Calculated properties

PBEsol predicts that lithium gallium oxide [P41212] (cell parameters taken from LiAlO2) (remark: without LO-TO splitting) has a highest Γ-point phonon frequency of 753 1/cm.

MACE-MPA-0 (machine-learned potential) predicts that CsAlSTe [Pmm2] (remark: without LO-TO splitting) has a highest Γ-point phonon frequency of 340 1/cm.